r2SCAN+rVV10 gives RuO4 adsorbed on a full inhibitor layer of pyridine (bound by pyridine → pyridine*; 2.5 per nm²) on bare Ru(0001) (1.57 nm² cell) a shortest distance from the molecule's O to the surface's Ru of 2.00 Å, an elevation of the precursor's Ru above the highest non-hydrogen atom of the undisturbed layer of 1.1 Å and a Bader charge of the adsorbate of -1.33 e.